Computed values

wurtzite AlN [P63mc], Hf on Al's site next to Zr on Al's site, charge -1, spin 1/2, about Cs symmetry, nucleus: Hf with 5 N at 2.08 to 2.86 Å, part of the defect, 2.78 Å from the atom with the most spin / HSE (remark: hardly checked against measurements for such a metal; the isotropic part lacks core polarization) / isotropic ¹⁷⁷Hf hyperfine coupling a: 36.6 MHz / axial ¹⁷⁷Hf hyperfine coupling b (A∥ = a + 2b): 13.5 MHz
non-crystalline HfSiO$_4$, reaction Si-O + CH3OH → Si-OCH3 + H-O of one molecule with one Si-O bond, at the TS for cleavage of one typical Si–O bond (length 1.62 Å, Si–O–Si angle 133°, Si center bound to 4 O, departing O to 2 Si) / r²SCAN+rVV10 (remark: a learned potential made the glass) / Bader charge of the attacked Si: 3.24 e / Bader charge of the leaving O: -1.52 e / Bader charge of the molecule's O: -1.34 e / Bader charge of the transferred H: 0.64 e
a-In-Zn-O (cation ratio In:Zn = 1:3), O atom (bonded to 4 Zn; 3.81 Å from the defect) at an O vacancy (charge 0; the missing O was bonded to 2 In and 2 Zn; nearest metals Zn at 1.8 Å, In at 2.2 Å, In at 2.2 Å, Zn at 2.4 Å and Zn at 3.1 Å) / HSE06 on r²SCAN geometries (remark: such values missed their lab check; a learned potential made the glass; it may ionize in a larger cell) / quadrupole coupling C_Q of ¹⁷O: -1.86 MHz
tetragonal P42/nmc HfO$_2$ in which N replaces 1.56% and H replaces 1.56% of the anions, fully relaxed Hf$_{32}$O$_{62}$NH supercell / GGA-PBEsol (remark: the same calculation in r2SCAN+rVV10 missed its lab check) / energy relative to the polar Pca21 phase: 72.5 meV per formula unit
zero-bias MIM junction of FE Hf$_{0.5}$Zr$_{0.5}$O$_2$(001) (Pca2_1) with W(110) on both sides, 8 cation planes thick, ordered alloy, bcc W strained to fit the film, abrupt single-domain model, polarization counted from cubic fluorite, polarized from bottom to top, with one added O atom in the bottom electrode, one per 79 Å², neutral cell, planes counted from the interface that the polarization points away from / r²SCAN+rVV10 (remark: not checked against measurements; the added atom left the layer that it was put in) / mean cation Bader charge in cation plane 1: 2.46 e / mean cation Bader charge in cation plane 2: 2.67 e / mean cation Bader charge in cation plane 3: 2.67 e / mean cation Bader charge in cation plane 4: 2.67 e / mean cation Bader charge in cation plane 5: 2.67 e / mean cation Bader charge in cation plane 6: 2.67 e
near-interface Ga dangling bond with three N back-bonds at SiO$_2$ on both polar faces of Al$_{0.25}$Ga$_{0.75}$N, 0.6 Å into the Al0.25Ga0.75N from interface 1, the metal face, (0001), of Al0.25Ga0.75N against SiO2, total charge 0, reaction: Ga-F + H2O → Ga-OH + HF / r²SCAN (remark: one path at one site in one model; not checked against measurements) / forward barrier: 1.18 eV / reverse barrier: 0.08 eV / reaction energy (final less initial state): 1.10 eV
bare monoclinic HfO2(001), surface Hf atom (bonded to 4 O, and to N of the adsorbate; 0.8 Å below the adsorbate-free surface's top heavy atom) beside reacted SiMe3(NHSiMe3) (split into C3H10NSi (on Hf) and C3H9Si (on O)), coverage 0.95 per nm² / HSE06 ΔSCF on r²SCAN+rVV10 geometries (remark: its lab check passed, but had no case like this; the surface is metastable, as it has a lower form; other products may be lower; less sure for a transition metal in a compound) / core-level Hf 4f7/2 binding-energy shift (relative to the substrate's own line): -0.02 eV
gaseous BH3(SMe2), name: (dimethyl sulfide)trihydridoboron / binary-encounter-Bethe (BEB) theory on G0W0 levels//ωB97X-D3(BJ) (remark: not checked against measurements) / electron energy at the peak of the ionization cross section: 68 eV